Computed values

Calculations on an O vacancy near the interface of SiO2 on Si-strained Si0.75Ge0.25(001) (5.7 Å into the amorphous SiO2 from interface 1, total charge 0, reaction: Si-Si + a free H atom → Si• + H-Si, or a bridge of H) with r²SCAN+rVV10 (remark: one path at one site in one model; not checked against measurements) yield a transition-state energy referenced to the bare neutral site and an isolated H atom of -0.15 eV and a final-state energy referenced to the neutral site and a free hydrogen atom of -1.80 eV.